Computed values

revPBE predicts that layered perovskite SRO214 (I4/mmm) (-2.4% isotropic strain within the (001) plane) has a DOS within ~0.2 eV of EF of 0.428 states/eV per atom.
r2SCAN gives the zinc scandium lead oxide ZnSc2PbO6 (P-6m2) a cell volume per atom of 12.6 Å^3/atom.
PBEsol gives SnGeSiN4 (Pm) an a-axis length of 7.949 Å, a cell length b of 3.124 Å, a unit-cell edge length c of 8.101 Å, a density of 5.135 g/cm3, an average nearest-neighbor distance of 1.828 Å and a conventional-cell β of 117.7 degrees.
PBE gives PdMoS4 (Imma) (remark: doubtful: it includes the strain energy of another functional's geometry) a formation energy per atom of -0.28 eV atom⁻¹.
PBE gives the lanthanum platinum oxide La2Pt2O7 (Fd-3m) a cell volume per atom of 13.6 Å^3/atom.
PBEsol gives SnGeO4 (P-42_1m) a Voigt–Reuss–Hill shear modulus of 105.1 GPa, a Young's modulus (Voigt–Reuss–Hill average) of 269.3 GPa, an elastic modulus C11 of 252.9 GPa, an elastic modulus C12 of 162.2 GPa and an elastic modulus C13 of 151.5 GPa.
PET-OMat-S (machine-learned potential) predicts that VLiOS (P3m1) (remark: doubtful: it relaxed to a cell whose proportions differ from the given one's by over 8%; without LO-TO splitting) has a highest-frequency Γ mode without LO–TO splitting of 486 cm-1.
PBE predicts that mercury gallium sulfide (Fmm2) (remark: doubtful: it includes the strain energy of another functional's geometry) has a ΔE vs. I-4 order of 5.079 meV/atom.
GW (G0W0@PBE) predicts that the lanthanum aluminum hydride LaAlH6 (R-3m) (-0.5% isotropic strain within the (0001) plane) has a computed Eg of 3.82 eV.
vdW-DF-C09 predicts that the magnesium silver antimonide MgAg4Sb2 (R-3m) has a DOS within ~0.2 eV of EF of 0.209 states/eV per atom.
PBEsol gives the indium aluminum oxide In3AlO6 (Cm) an electron effective mass m* of 0.17 mₑ.
PET-OMat-S (machine-learned potential) predicts that Nb2W2Mo (I4/mmm) (+4.5% biaxial strain in the (001) plane) has an elastic strain energy of 80.08 meV/atom and an average in-plane stress (tensile positive) of 16.27 GPa.
PBE gives the lead mercury telluride Pb3Hg2Te5 (C2/m) a DOS within ~0.2 eV of EF of 0.273 states/eV per atom.
PET-OMat-S+D3(BJ) (machine-learned potential) predicts that the cadmium mercury telluride CdHg4Te5 (I-4m2) (+1.5% isotropic strain within the (100) plane) has an elastic strain energy of 3.193 meV/atom and an average in-plane stress (tensile positive) of 0.958 GPa.
SevenNet-0+D3(BJ) (machine-learned potential) gives the bismuth gallium indium oxide Bi2GaInO6 (P-6m2) an elastic modulus C44 of 60.79 GPa.
PBEsol gives the indium silver oxide In3Ag5O4 (Cm) an a-axis length of 6.473 Å, a cell length b of 6.672 Å, a unit-cell edge length c of 10.36 Å, a density of 7.083 g/cm3, an average nearest-neighbor distance of 2.086 Å and a conventional-cell β of 96.63 degrees.
GW (G0W0@LDA) predicts that elemental silicon has a computed direct band gap of 3.186 eV. Experiment gives it a smallest direct gap of 3.34 eV (at zone centre).
LDA predicts that SnGeSeTe (Pm) (remark: doubtful: it includes the strain energy of another functional's geometry) has a formation energy per atom of -0.19 eV atom⁻¹.
PBE+D3(BJ) gives the vanadium tin niobium selenide VSn2NbSe8 (P2/m) (keeping the VSn2NbS8 lattice) a DOS within ~0.4 eV of EF of 0.386 states/eV per atom, a spin polarization ratio near the Fermi energy of 20.26 % and a highest spin magnetic moment among all atomic sites of 1.138 Bohr magnetons.
MACE-MPA-0 (machine-learned potential) gives Ru3RhAl4 intermetallic (Im-3m) a cell volume per atom of 13.6 Å^3/atom.
PBE gives HfCs2Cl3I3 (R3m) a density of 3.990 g/cm3, an average nearest-neighbor distance of 2.933 Å, an a-axis length of 8.291 Å and a mean distance between the hafnium site and the 6 closest atoms of 2.669 Å.
SevenNet-0 (machine-learned potential) gives LuAuSn intermetallic (F-43m) a formation energy per atom of -0.83 eV atom⁻¹.
PBEsol gives cubic barium metatitanate (Pm-3m) (-4.5% isotropic strain within the (001) plane) an electron effective mass m* of 0.55 mₑ. Experiment gives unstrained BaTiO3 (phase not stated) an electron mass of 10 m_e (smallest effective mass, slightly oxygen-deficient).
PBE predicts that NbTi3O8 (C2/m) (+2.4% biaxial strain in the (001) plane) has a highest spin magnetic moment among all atomic sites of 0.210 Bohr magnetons, an elastic strain energy of 11.02 meV/atom and an average in-plane stress (tensile positive) of 6.985 GPa.